- Ca3Pb(CO3)4 (space group R32): r2SCAN meta-GGA calculated spin-orbit-corrected direct band-gap energy 3.96 eV
- K3TlCe2Se6 (space group C2/m): r2SCAN+rVV10 calculated spin-orbit-corrected direct band-gap energy 0.48 eV